KTlGe2H6 (Pm) was studied in DFT-LDA, where its V/N equals 14.5 Å³ per atom.

Within r2SCAN meta-GGA, CsAgO2 (Pmmm) (remark: doubtful) is found to have a direction-averaged hole mass m_h (harmonic mean) of 1.949 m₀.